Calculated properties

Formula	Symmetry	Theory	net magnetization [μ_B/atom]
tetragonal B2CeNNi2	#139	r²SCAN	0.06